Calculated properties

formula; symmetry; method; electron density of states mass [m_e]; effective density of conduction states at 300 K [per cm³]; distance to the next conduction band [eV]; hole mass [m_e]; hole density of states mass [m_e]; effective density of valence states at 300 K [per cm³]
orthorhombic AlS; Pnnm; r²SCAN; 4.7; 2.5e+20; 0.00; 0.98; 1.5; 4.6e+19